According to r²SCAN+rVV10//rev-vdW-DF2, the reaction CH3NCH2* → CH3NCH* + H* on W(110) (remark: not checked against measurements) has a reaction energy for separately adsorbed reactants and products of -0.89 eV.